Calculations on trigonal ordered TiS₀.₅Se₀.₇₅Te₀.₇₅ in P3m1, #156 (keeping the Mo₄S₂Se₃Te₃ lattice) with optB88-vdW yield a density of electronic states g(E) within roughly 0.4 eV on either side of the Fermi level of 0.736 states/eV per atom.